First-principles data

r²SCAN+rVV10 predicts that the SF$_6$/β-Ga$_2$O$_3$(010) adsorption system, bare surface (coverage 0.73 per nm², intact) (remark: the surface is metastable, as it has a lower form) has a shortest bond from adsorbate F to surface Ga of 2.46 Å and a largest change in S-F bond length on adsorption of 0.031 Å.
r²SCAN+rVV10 gives atomic F on clean non-crystalline InGaZnO$_4$ (coverage 0.86 per nm²) (remark: one small patch, and a learned potential made the glass) a shortest bond from adsorbate F to surface Ga of 1.80 Å.